Computed values

r²SCAN gives Hg<sub>2</sub>Zn<sub>2</sub>SSe<sub>3</sub> (R3m) a theoretical density of 6.604 g/cm³, an average nearest-neighbor distance of 2.487 Å, a lattice constant a of 4.116 Å, a lattice parameter c of 41.18 Å and a ⟨d<sub>NN</sub>⟩ (Zn site, 4-fold coordination) of 2.456 Å.

r2SCAN+rVV10 predicts that Mo<sub>3</sub>ZrSe<sub>2</sub>Te<sub>6</sub> (P3m1) has a theoretical density of 7.020 g/cm³, an average nearest-neighbor distance of 2.705 Å, a lattice constant a of 3.579 Å, a lattice parameter c of 27.78 Å and a ⟨d<sub>NN</sub>⟩ (Zr site, 6-fold coordination) of 2.767 Å.

HSE06 gives CuBa<sub>2</sub>LiSb<sub>2</sub> (P-6m2) a theoretical density of 5.357 g/cm³, an average nearest-neighbor distance of 3.025 Å, a lattice constant a of 4.747 Å, a lattice parameter c of 9.349 Å and a ⟨d<sub>NN</sub>⟩ (Sb site, 3-fold coordination) of 2.741 Å.

r²SCAN predicts that Ti<sub>5</sub>Se<sub>4</sub> (I4/m) has a theoretical density of 5.629 g/cm³, an average nearest-neighbor distance of 2.600 Å, a lattice constant a of 9.680 Å, a lattice parameter c of 3.496 Å and an average distance from the Ti site to its first coordination shell of 2.919 Å.

HSE06 predicts that Pb2Ta2O7 (C2/m) has a theoretical density of 7.355 g/cm³, an average nearest-neighbor distance of 1.971 Å, a lattice constant a of 6.639 Å, a unit-cell edge length b of 10.36 Å, a lattice parameter c of 5.971 Å and a conventional unit-cell parameter β of 102.4 degrees.

r2SCAN+rVV10 gives Bi<sub>2</sub>Pb<sub>2</sub>Se<sub>5</sub> (P-3m1) a theoretical density of 7.973 g/cm³, an average nearest-neighbor distance of 2.940 Å, a lattice constant a of 4.287 Å, a lattice parameter c of 32.12 Å and an average distance from the Se site to its first coordination shell of 3.024 Å.

r²SCAN gives SnAl<sub>2</sub>GaLa<sub>2</sub> (Ama2) a theoretical density of 5.598 g/cm³, an average nearest-neighbor distance of 2.791 Å, a lattice constant a of 9.015 Å, a unit-cell edge length b of 8.896 Å and a lattice parameter c of 15.39 Å.

r²SCAN gives Sn<sub>4</sub>S<sub>2</sub>SeTe (R3m) a theoretical density of 5.617 g/cm³, an average nearest-neighbor distance of 2.877 Å, a lattice constant a of 4.233 Å, a lattice parameter c of 42.61 Å and a ⟨d<sub>NN</sub>⟩ (Sn site, 6-fold coordination) of 3.031 Å.

PBEsol predicts that SnFe<sub>3</sub>U<sub>2</sub> (P6<sub>3</sub>/mmc) (remark: doubtful) has a theoretical density of 13.44 g/cm³, an average nearest-neighbor distance of 2.493 Å, a lattice constant a of 5.215 Å, a lattice parameter c of 8.000 Å and a ⟨d<sub>NN</sub>⟩ (Sn site, 6-fold coordination) of 2.576 Å.

HSE06 gives TiBa<sub>2</sub>O<sub>4</sub> (I4/mmm) a theoretical density of 6.050 g/cm³, an average nearest-neighbor distance of 2.202 Å, a lattice constant a of 3.993 Å, a lattice parameter c of 13.31 Å and an average distance from the Ba site to its first coordination shell of 2.771 Å. When TiBa2O4 (P21/c) is measured, the density is 5.3 g/cm³ (pycnometric).

r²SCAN gives AlGa<sub>2</sub>As<sub>2</sub>P (P3m1) a theoretical density of 4.378 g/cm³, an average nearest-neighbor distance of 2.412 Å, a lattice constant a of 3.947 Å, a lattice parameter c of 19.52 Å and a ⟨d<sub>NN</sub>⟩ (P site, 4-fold coordination) of 2.395 Å.

PBEsol gives MnVBaP<sub>2</sub> (C2) a theoretical density of 5.477 g/cm³, an average nearest-neighbor distance of 2.487 Å, a lattice constant a of 5.329 Å, a unit-cell edge length b of 16.00 Å, a lattice parameter c of 7.034 Å and a conventional unit-cell parameter β of 112.3 degrees.

HSE06 predicts that Ca3In3Si2TaO14 (P321) has a theoretical density of 4.894 g/cm³, an average nearest-neighbor distance of 1.886 Å, a lattice constant a of 8.320 Å, a lattice parameter c of 5.240 Å and a ⟨d<sub>NN</sub>⟩ (In site, 4-fold coordination) of 2.059 Å.

r²SCAN gives NiZnAs (P4/nmm) a theoretical density of 7.686 g/cm³, an average nearest-neighbor distance of 2.450 Å, a lattice constant a of 3.941 Å, a lattice parameter c of 5.535 Å and a shortest Ni–X distance (X any atom) of 2.438 Å.

r²SCAN gives In<sub>2</sub>KTlO<sub>2</sub> (Cm) a theoretical density of 6.183 g/cm³, an average nearest-neighbor distance of 2.415 Å, a lattice constant a of 12.64 Å, a unit-cell edge length b of 3.445 Å, a lattice parameter c of 6.464 Å and a conventional unit-cell parameter β of 105.5 degrees.

HSE06 predicts that Cd<sub>6</sub>SnSe<sub>5</sub>Te<sub>2</sub> (R3m) has a theoretical density of 5.396 g/cm³, an average nearest-neighbor distance of 2.725 Å, a lattice constant a of 4.404 Å, a lattice parameter c of 79.32 Å and a ⟨d<sub>NN</sub>⟩ (Sn site, 4-fold coordination) of 3.039 Å.

r²SCAN predicts that Sr2Mg2SiGe (P21/m) has a theoretical density of 3.455 g/cm³ and an average nearest-neighbor distance of 2.977 Å.

r²SCAN gives ZrNi4Zn2Ge (P4/mmm) a theoretical density of 8.504 g/cm³, an average nearest-neighbor distance of 2.519 Å, a lattice constant a of 4.161 Å, a lattice parameter c of 5.971 Å and a ⟨d<sub>NN</sub>⟩ (Zr site, 14-fold coordination) of 2.783 Å.

PBEsol gives Au<sub>4</sub>CdAs<sub>2</sub> (R-3m) a theoretical density of 13.58 g/cm³, an average nearest-neighbor distance of 2.674 Å, a lattice constant a of 4.639 Å, a lattice parameter c of 20.67 Å and a ⟨d<sub>NN</sub>⟩ (Au site, 14-fold coordination) of 3.087 Å.

rev-vdW-DF2 gives Sn<sub>2</sub>WS<sub>3</sub>Te<sub>2</sub>Se (Cm) a theoretical density of 6.158 g/cm³, an average nearest-neighbor distance of 2.595 Å, a lattice constant a of 13.84 Å, a unit-cell edge length b of 3.511 Å, a lattice parameter c of 9.696 Å and a conventional unit-cell parameter β of 102.9 degrees.

PBEsol gives Sn<sub>2</sub>InAg<sub>8</sub> (C2/m) a theoretical density of 10.01 g/cm³, an average nearest-neighbor distance of 2.894 Å, a unit-cell edge length b of 4.072 Å, a lattice parameter c of 6.710 Å, a conventional unit-cell parameter β of 105.9 degrees and a ⟨d<sub>NN</sub>⟩ (Ag site, 12-fold coordination) of 2.955 Å.

r²SCAN gives Mg<sub>6</sub>PdCa (P4/mmm) a theoretical density of 2.405 g/cm³, an average nearest-neighbor distance of 2.843 Å, a lattice constant a of 4.454 Å, a lattice parameter c of 10.18 Å and an average distance from the Mg site to its first coordination shell of 3.024 Å.

PBEsol gives HfNb3Co8Ru4 (Pm-3m) a theoretical density of 10.57 g/cm³, an average nearest-neighbor distance of 2.506 Å, a lattice constant a of 5.939 Å and a ⟨d<sub>NN</sub>⟩ (Ru site, 8-fold coordination) of 2.574 Å.

PBEsol gives Fe<sub>4</sub>SiGe<sub>3</sub> (Cm) (spins alternating (010) planes) a theoretical density of 7.733 g/cm³ and an average nearest-neighbor distance of 2.359 Å.